Calculated properties

Task: estimate the rev-vdW-DF2 result for Ta(HCl)NCl* on the N-terminated ε-TaN(10-11) surface (remark: some starts fell apart, so it may be short-lived).
Answer: shortest interfacial Ta–N bond, adsorbate Ta to surface N 2.00 Å, nearest-neighbor distance from adsorbate Ta to surface Ta 2.68 Å, shortest interfacial Cl–Ta bond, adsorbate Cl to surface Ta 2.64 Å, shortest interfacial N–Ta bond, adsorbate N to surface Ta 2.08 Å, maximum Ta-Cl bond length within the adsorbate 2.66 Å and d(Cl–H) in the adsorbate 1.31 Å